We ran r2SCANh on Bi3Ge5BTeO18 (space group P1) and found that its cell volume per atom is 14 Å³/atom.